Calculated properties

tetragonal Ir2AuZn3 (P4/mmm), Mg substituting for Zn (next to 4 Au, 4 Ir and 6 Zn), site fraction 1/12 by DFT-HSE06 → density of states N(E) averaged over approximately E_F ± 0.4 eV 0.209 states/eV per atom
orthorhombic CaLaAgSi3 (Fmmm), neutral La vacancy, pure-element reservoirs, 24-atom supercell by DFT-r2SCAN → defect formation energy 3.90 eV
MoPt2Si2Ge (Pmc21) by TM (remark: doubtful: it includes the strain energy of another functional's geometry) → ΔH_f -0.61 eV per atom
tetragonal RbNaMg2P2 (P4mm), neutral P vacancy (site 1 of 2), 24-atom supercell by mTASK → largest local magnetic moment (spin contribution) 0.020 μ_B